Q: What does DFT (r2SCAN) give for BaSrPd₂Tl₄ (Amm2)?
A: The colour CIELAB (L*) is 79, the colour CIELAB (a*) is -1, the colour CIELAB (b*) is 0.00 and the colour CIELAB (C*) is 1.